DFT results

(100)-oriented tetragonal LaSnSe surface [P4/nmm, tetragonal], 16.7 Å thin film by BEEF-vdW (remark: doubtful: it includes the strain energy of another functional's geometry) => surface energy 0.86 J/m2
(001)-oriented orthorhombic Ta5NbMo6 surface [Immm, orthorhombic], 13.5 Å thin film by DFT-PBEsol => surface energy 3.01 J/m2
GdSi [Pnma], (010) surface, 5.8 Å film by DFT-r2SCAN => surface energy 1.17 J/m2
(001)-oriented tetragonal ScFe4Si2 surface [P42/mnm, tetragonal], 7.4 Å thin film by HISS (remark: doubtful: it includes the strain energy of another functional's geometry) => surface energy 1.52 J/m2